## La3Pt2AuIn3 [No. 189]
r2SCAN results
unscreened Drude plasma frequency ħω_p: 3.28 eV
lowest of the three principal unscreened plasma energies: 2.22 eV
lowest bulk plasmon energy: 11.42 eV
localized surface plasmon resonance quality factor −ε_1/ε_2 at 633 nm: 0.32
percentage of solar radiation absorbed by an opaque slab: 44 %
T_lum (film thickness 10 nm): 26 %

## AlTa3N4 [Pm-3m]
r2SCAN results
remark: elastically unstable
crystal density: 12.6 g/cc

## Rb2LiNp3S8 [No. 1]
r2SCAN+rVV10 results
electron effective mass m*: 3.10 mₑ

## TaFeCo2 [No. 123]
r2SCAN results
absolute value of the spin moment μ_S at the Ta site (SOC included): 0.34 Bohr magnetons
absolute value of the spin moment μ_S at the Fe site (SOC included): 2.34 Bohr magnetons
absolute value of the spin moment μ_S at the Co site (SOC included): 0.66 Bohr magnetons
total m_s (with SOC): 2.88 μB per formula unit